Simulation summary

rutile TiO₂ supercell (16 formula units) containing 1 oxygen vacancy and 2 Al substituting for Ti, (100) film strained to lattice-match RuO₂, minimum-energy configuration among those sampled, P1 space group, ideal rutile coordinate system
functional: LDA
remark: not checked against measurements; the rutile cell can't hold a distortion that may lower it; the cell is polar, so this may be a frozen ferroelectric's response; undoped rutile TiO2 comes out much too soft; includes local shifts around the defects
ionic polarisation using formal charges: 21.1 μC/cm2

substrate-free brookite-type TiO₂ film ((210) orientation, 4 cation layers), indices in the a, b, c = 9.2, 5.4, 5.1 Å setting, adsorbate-free
functional: r²SCAN+rVV10
remark: not checked against measurements
layer-averaged cation Bader charge (cation layer 1 from the surface, mean of top and bottom): 2.30 e
layer-averaged cation Bader charge (cation layer 2 from the surface, mean of top and bottom): 2.35 e

densified vitreous SiO₂, one He atom, at one supercell's bottleneck, ringed by 8 Si and 8 O atoms and centred 1.91 Å from the nearest atom of the empty host, with a closest He–O contact of 2.16 Å
functional: r²SCAN on r²SCAN+rVV10 geometries
remark: not checked against measurements; the glass is a bond-switching model
permeation barrier (highest point on the lowest-barrier path through the glass, relative to the free gas): 0.56 eV
migration barrier from the lowest-energy site to the highest saddle point on the most favorable path through the glass: 0.56 eV

polar orthorhombic (Pca21) ZrO2 with Ge on 6.25% of the cation sites, (001) film at +2% biaxial strain, one quasi-random Zr30Ge2O64 cell, single domain, axis 1 the long one and 3 along the polarization as counted from fluorite
functional: r²SCAN+rVV10
remark: not checked against measurements
piezoelectric modulus d33,f of a laterally clamped film along the surface normal: -6.88 pm/V